Calculated properties

Formula; Symmetry; System; Method; Remark; Result
Sc2Bi2Sb2Te9; Cm; at 2 GPa; r2SCAN+D3(BJ); -; calculated smallest direct gap 0.740 eV
Al₃P₂As; P3m1, no. 156; at a pressure of 2 GPa; DFT-PBEsol; -; "lowest zone-center optical phonon frequency (negative if imaginary) 71.69 cm-1; ⟨ε_∞⟩ 8.647; isotropically averaged refractive index n(λ → ∞) 2.941; Δn (n_e − n_o) -0.001"
Zn4SbP3I4; Cm; -; HSE06+D3(BJ); -; calculated smallest direct gap 0.605 eV
AgAuGa₈; C222, no. 21; -; DFT (LDA); doubtful; N(E) within ~0.2 eV of E_F 0.387 states/eV per atom
BaZrNi₂Sb₂; R3m, no. 160; -; revTPSS; -; N(E) within ~0.2 eV of E_F 0.356 states/eV per atom
TlTaO₄; P2/c, no. 13; -; SevenNet-l3i5+D3(BJ) (machine-learned potential); without LO-TO splitting; highest optical phonon frequency at Γ 782 cm-1
TlSbF₆ (thallium hexafluoroantimonate); R3̄, no. 148; -; PET-MAD-S 1.6 (machine-learned potential); -; "polycrystalline shear modulus in the Voigt-Reuss-Hill approximation 10.38 GPa; aggregate Young's modulus Y (VRH) 26.36 GPa; total energy with respect to the R3̄m structure -6.24 meV atom⁻¹; Poisson's ratio from the Hill-averaged bulk and shear moduli 0.270; speed of sound (longitudinal, polycrystalline) 2.415 km/s; polycrystalline transverse sound velocity 1.355 km/s"
YGaAl₂N₄; C2/m, no. 12; -; SevenNet-0 (machine-learned potential); -; incompressibility 153 GPa
PtInPb; P4/nmm, no. 129; -; DFT-HSE06; -; N(E) within ~0.2 eV of E_F 0.321 states/eV per atom
GaAl₄As₄Sb; Imm2, no. 44; +1.5% (001) biaxial strain; LC-ωPBE; doubtful: the k-mesh, or the interpolation on it, may be too coarse; calculated VBM–CBM gap 7.12 eV
Pt₄Mn₃Fe; I4/mmm, no. 139; -; r2SCAN-L; not the ground state; "N(E) within ~0.2 eV of E_F 0.574 states/eV per atom; spin polarization ratio near the Fermi energy -16.17 %; maximum site-projected spin moment 3.812 Bohr magnetons"
Pb₂H₇NS; Cc, no. 9; -; PET-OMat-S (machine-learned potential); doubtful: it includes the strain energy of another functional's geometry; ΔH_f -0.06 eV per atom
Co₄Ga₃Sn; P4/mmm, no. 123; -; MS0; -; calculated VBM–CBM gap 0.00 eV
SrPbW₂Se₈; I4̄, no. 82; -; evGW0@r2SCAN; -; calculated smallest direct gap 1.634 eV
Bi₃SbO₂S₄; Cm, no. 8; -; DFT-r2SCAN; doubtful; m_h* (harmonic average over directions) 2.011 m0
Ag₇Cu; R3̄m, no. 166; -1% (0001) biaxial strain; DFT-PBEsol; -; "N(E) within ~0.2 eV of E_F 0.262 states/eV per atom; average in-plane normal stress (+ tensile, − compressive) -2.132 GPa"
Ti₈GaC₄; I4/m, no. 87; -; PET-OMAD-S (machine-learned potential); -; "C11 -820.4 GPa; C12 1158 GPa; C13 75.80 GPa; C33 323.7 GPa; C44 99.09 GPa"
SrCu₂O₃; Pmmn, no. 59; +0.8% (010) biaxial strain; DFT (LDA); -; atomic volume 12.8 Å³ per atom
RbBrCl₂; R3̄m, no. 166; -1% (0001) biaxial strain; GW (G₀W₀@PBE); -; calculated VBM–CBM gap 5.00 eV
Sc₂GeO₅; C2/c, no. 15; -2% uniaxial strain parallel to [010]; AM05; doubtful; m_h* (harmonic average over directions) 2.902 m0
BaCaMnO4; I4mm; +1% uniaxial strain along [001]; r2SCAN-L; -; magnetic moment 0.00 μB/atom
MgNi2Te3; P6322; +1.6% biaxial strain in the (0001) plane, other dimensions held; MGGAC; -; N(E) within ~0.4 eV of E_F 0.599 states/eV per atom
V₆MnCo; Cmmm, no. 65; at a pressure of 5 GPa; HISS; -; calculated VBM–CBM gap 0.00 eV
VPtSSe₃; P3m1, no. 156; lattice parameters set to TaPtSSe₃ values; r2SCAN+D3(BJ); -; "average nearest-neighbor distance 2.472 angstrom; mean bond length between the V site and its 6 nearest neighbours 2.485 angstrom"
ZnRhTe; F4̄3m, no. 216; lattice parameters set to MnRhTe values; DFT-PBEsol; -; "N(E) within ~0.2 eV of E_F 0.456 states/eV per atom; avg. Fermi velocity v_F 6.490 10⁵ m/s; polycrystalline shear modulus in the Voigt-Reuss-Hill approximation 21.58 GPa; aggregate Young's modulus Y (VRH) 61.38 GPa; C11 157.5 GPa; C12 118.9 GPa"
ZrTa₃Pt₂Ge₄; P1, no. 1; P1 ordering, 44% unlike pairs; DFT-r2SCAN; -; "N(E) within ~0.4 eV of E_F 0.354 states/eV per atom; energy per atom referenced to the Cm atomic arrangement -2.986 meV atom⁻¹"
BaMnOsO6; P312; -3% biaxial strain in the (0001) plane; HSEsol; -; maximum site-projected spin moment 2.926 Bohr magnetons
Hf₂ZrSnS₈; P1, no. 1; at a pressure of 0.5 GPa; r2SCANh; -; calculated smallest direct gap 1.666 eV
RbAuF₄ (rubidium tetrafluoroaurate); P4/mmm, no. 123; -; DFT-r2SCAN; doubtful; minimum first-shell distance around Au 1.980 angstrom
Ba2SbAsO6; Cm; -; BLYP; -; calculated smallest direct gap 1.088 eV
Pd₅Hg; C2/m, no. 12; -; DFT-PBEsol; -; N(E) within ~0.2 eV of E_F 1.419 states/eV per atom
TiGa₁₂; Im3̄, no. 204; -; PET-OMat-S (machine-learned potential); -; lowest zone-center optical phonon frequency (negative if imaginary) 46.11 cm-1